Task: estimate the DFT (LDA) result for a two-dimensional structure of Cu₂Ca₃O₄Br₂ in I4/mmm (1 layer) (remark: doubtful: it includes the strain energy of another functional's geometry).
Answer: E_form -2.23 eV/atom

Task: estimate the optB88-vdW result for Al₂W₃Ti₃ in R32 (remark: doubtful: it includes the strain energy of another functional's geometry).
Answer: E_form -0.14 eV/atom

Q: What does TM give for LaSc2Rh9 in C2/m (remark: doubtful: it includes the strain energy of another functional's geometry)?
A: The E_form is -0.46 eV/atom.

Task: estimate the MACE-MPA-0 (machine-learned potential) result for Zr₂SrBaO₆ in Imm2.
Answer: E_form -3.38 eV/atom

Task: estimate the r2SCAN+D3(BJ)-ATM result for Ga₂NP in Pmc2₁.
Answer: E_form -0.42 eV/atom

Q: What does DFT-PBEsol give for MgPb3S3Se in Cm?
A: The E_form is -0.74 eV/atom.

Q: What does DFT (r2SCAN) give for SnAs₄S₇ in Cm (remark: doubtful: it includes the strain energy of another functional's geometry)?
A: The E_form is -0.10 eV/atom.

Task: estimate the DFT (r2SCAN) result for PbCsI₂Cl in Pmn2₁.
Answer: E_form -1.48 eV/atom